Calculated properties

We ran HSE06 + SOC on Sr2ZnBiP in P21/m and found that its undoped carriers of each sign (600 K) is 5.9e+16 per cm³ and its undoped carriers of each sign (900 K) is 1.1e+18 per cm³.

We ran r²SCAN on C5A3 (pentacalcium trialuminate) and found that its largest shear thickness coupling k2 is 1.2 %, its largest clamped film e31f is 0.24 C/m² and its largest harvesting figure is 0.7 GPa.

When MoSiP3O11 in R-3c is calculated with r2SCAN+U, the energy above hull is 0.0 meV/atom and the density is 3.14 g/cm³.

We ran r2SCAN+rVV10 on Ba2Cu2ThSe5 (barium copper thorium selenide) in C2/m (remark: without LO-TO splitting) and found that its top optical phonon is 216 cm⁻¹.